First-principles data

compound & space group & functional & f ion's valence in the Hubbard-I limit & energy to bring an electron from the filled bands into the f shell, in the Hubbard-I limit [eV] \\
\hline
UB$_4$ (uranium boride) & P4/mbm, tetragonal & the Hubbard-I limit (on PBEsol, with multiplets scaled as the lanthanides' are) & 3 & 4.6 \\